DFT results

Formula, System, Method, Remark, φ [eV], Change in surface work function compared with the surface before modification [eV]
"initially bare Ir(100), after adsorbing 13.6 S per nm²", 1.18 nm² cell, RPBE//r2SCAN+rVV10, "a rebuilt layer, which a real surface needn't reach; r2SCAN+rVV10 missed its lab check on level shifts", 5.03, -0.37